Computed values

crystal & symmetry & system & method & remark & result \\
\hline
Al5 Ga1 N6 & P3m1, trigonal & V_N (q = 0) defect (site 4 of 6), 48-site supercell & r²SCAN+D4 & doubtful & net magnetic moment of the simulation cell (spin only) 0.187 μ_B; largest local spin magnetic moment μ_spin 0.013 μ_B \\
copper(II) tantalate (CuTa2O6) & Immm, orthorhombic & Ag_Cu defect (site 2 of 2), on 1 of 4 sublattice sites & DFT (r2SCAN) & - & largest local spin magnetic moment μ_spin 0.675 μ_B \\
Au4 Pd3 Y1(100) surface & Immm, orthorhombic & 9.9 Å thin film & vdW-DF-cx & - & density of states within about 0.2 eV of the Fermi energy 0.367 states/eV per atom \\
Ti3Ga & Pm-3m & (111) surface, 11.5 Å film & DFT (r2SCAN) & - & work function Φ 4.28 eV \\